DFT results

| Compound | Symmetry | System | Functional | DOS near EF (about ±0.4 eV) [states/eV per atom] | Electron spin polarization in an energy window around EF [%] | net spin magnetization integrated over the cell [Bohr magnetons] | Largest local spin magnetic moment μ_spin [Bohr magnetons] |
|---|---|---|---|---|---|---|---|
| MnAl | P4/mmm | bismuth dopant on a manganese site (Bi_Mn), with 12.5% bismuth | DFT (PBEsol) | 0.631 | -25.29 | 15.86 | 2.457 |